Computed values

transition-state theory on r2SCAN+rVV10 gives the reaction HfCp(NMe2)3 → C11H22HfN3* + H* (by C-H scission; HfCp(NMe2)3 = (cyclopentadienyl)tris(dimethylamido)hafnium) at a full inhibitor layer of bis(dimethylamino)dimethylsilane (bound by SiMe2(NMe2)2 → SiC4H12N* + C2H6N*; 1.3 per nm²), less one molecule per cell, on clean W(110) surface (10 Pa gas pressure, 1.48 nm² cell) (remark: not checked against measurements; an unconfirmed saddle; with estimated vibrations) an E_a(from adsorbed state, 250 °C) in the Arrhenius rate law of 0.50 eV, a base-10 logarithm of the Arrhenius A factor for reaction from the adsorbed precursor state in s⁻¹ at 250 °C of 13.1, a log10 of the surface reaction rate constant relative to the adsorbed state, k in s⁻¹, T = 250 °C of 8.3, a common logarithm of the rate coefficient for the reverse process (per second) at 250 °C of 2.2 and a decadic logarithm of the reaction probability per incident molecule at 250 °C of 0.0. transition-state theory on optB88-vdW//r2SCAN+rVV10 predicts that the reaction [C2H2N3]* + HfCl4 → Cl* + [C2H2N3]HfCl3 at a full inhibitor layer of 1,2,4-triazole (bound by triazole + OH* → C2H2N3* + H2O; 3.4 per nm²) on amorphous SiO2 surface bearing 4.1 OH groups per nm² (10 Pa gas pressure, 1.45 nm² cell) (remark: not checked against measurements; an unconfirmed saddle; one patch of a glass that a learned potential made; the slab has a lower form; with estimated vibrations) has an E_a(from adsorbed state, 250 °C) in the Arrhenius rate law of 1.73 eV, a log10 of the surface reaction rate constant relative to the adsorbed state, k in s⁻¹, T = 250 °C of -3.5, a common logarithm of the rate coefficient for the reverse process (per second) at 250 °C of 4.1 and a decadic logarithm of the reaction probability per incident molecule at 250 °C of -6.5. transition-state theory on r2SCAN+rVV10 gives the reaction nPrCOOH → C4H7O2* + H* (by C-H scission; nPrCOOH = butanoic acid) on clean Ru(0001) surface (10 Pa gas pressure, 1.01 nm² cell) (remark: this method missed its lab check on sticking probabilities) an E_a(from adsorbed state, 250 °C) in the Arrhenius rate law of 0.09 eV, a base-10 logarithm of the Arrhenius A factor for reaction from the adsorbed precursor state in s⁻¹ at 250 °C of 12.0, a log10 of the surface reaction rate constant relative to the adsorbed state, k in s⁻¹, T = 250 °C of 11.2, a common logarithm of the rate coefficient for the reverse process (per second) at 250 °C of 5.1 and a decadic logarithm of the reaction probability per incident molecule at 250 °C of 0.0. transition-state theory on r2SCAN+rVV10 predicts that the reaction AsH3 → AsH2* + H* (with the H going to the surface's N, opening one of the surface's Si-N bonds) on amorphous Si3N4 with 4.3 NH2 and 4.3 NH per 100 Å² of surface (10 Pa gas pressure, 1.16 nm² cell) (remark: this method missed its lab check on sticking probabilities; its edge-sharing tetrahedra may be unusually reactive; one patch of a glass that a learned potential made; the slab has a lower form) has an E_a(from adsorbed state, 250 °C) in the Arrhenius rate law of 1.14 eV, a base-10 logarithm of the Arrhenius A factor for reaction from the adsorbed precursor state in s⁻¹ at 250 °C of 12.2, a log10 of the surface reaction rate constant relative to the adsorbed state, k in s⁻¹, T = 250 °C of 1.2, a common logarithm of the rate coefficient for the reverse process (per second) at 250 °C of 5.2 and a log10 of the one-way (forward) rate per site in s⁻¹ at 250 °C, with no reverse reaction of -6.6. transition-state theory on r2SCAN+rVV10 gives the reaction Hf(NEtMe)4 → HfC12H32N4(H)* (in which the surface's O-H bond parts, with what it took from the surface in brackets; Hf(NEtMe)4 = tetrakis(ethylmethylamido)hafnium) at a full inhibitor layer of (dimethylamino)trimethylsilane (bound by SiMe3(NMe2) + H* → SiC3H9* + C2H7N; 2.5 per nm²) on amorphous HfO2 surface bearing 6.7 OH groups per nm² (10 Pa gas pressure, 1.19 nm² cell) (remark: not checked against measurements; an unconfirmed saddle; one patch of a glass that a learned potential made; with estimated vibrations) an E_a(from adsorbed state, 250 °C) in the Arrhenius rate law of 0.61 eV, a base-10 logarithm of the Arrhenius A factor for reaction from the adsorbed precursor state in s⁻¹ at 250 °C of 12.6, a log10 of the surface reaction rate constant relative to the adsorbed state, k in s⁻¹, T = 250 °C of 6.6 and a log10 of the one-way (forward) rate per site in s⁻¹ at 250 °C, with no reverse reaction of -1.9. transition-state theory on optB88-vdW//r2SCAN+rVV10 gives the reaction O-H* + Mo(PhEt)2 → O-Mo(PhEt)(PhEt·H)* (Mo(PhEt)2 = bis(ethylbenzene)molybdenum) at a full inhibitor layer of (dimethylamino)trimethylsilane (bound by SiMe3(NMe2) + H* → SiC3H9* + C2H7N; 2.7 per nm²), less one molecule per cell, on amorphous Al2O3 with 7.2 OH per nm² (1.11 nm² cell, gas at 10 Pa) (remark: not checked against measurements; crowded by its periodic images; one patch of a glass that a learned potential made; the slab has a lower form; with estimated vibrations) an E_a(from adsorbed state, 250 °C) in the Arrhenius rate law of 1.55 eV, a log10 of the surface reaction rate constant relative to the adsorbed state, k in s⁻¹, T = 250 °C of -2.7 and a log10 of the one-way (forward) rate per site in s⁻¹ at 250 °C, with no reverse reaction of -5.7. transition-state theory on r2SCAN+rVV10 gives the reaction RuO4 → RuO3* + O* on (110) face of molybdenum with a half monolayer of atomic oxygen adsorbed in threefold hollow positions (2×1 periodicity) (10 Pa gas pressure, 1.12 nm² cell) (remark: this method missed its lab check on sticking probabilities; a higher saddle may lie on the way; includes a rearrangement of the surface; other bonds change too; the adsorbed molecule has a nearly broken bond) an E_a(from adsorbed state, 250 °C) in the Arrhenius rate law of 0.41 eV, a base-10 logarithm of the Arrhenius A factor for reaction from the adsorbed precursor state in s⁻¹ at 250 °C of 13.3, a log10 of the surface reaction rate constant relative to the adsorbed state, k in s⁻¹, T = 250 °C of 9.4 and a log10 of the one-way (forward) rate per site in s⁻¹ at 250 °C, with no reverse reaction of 4.3.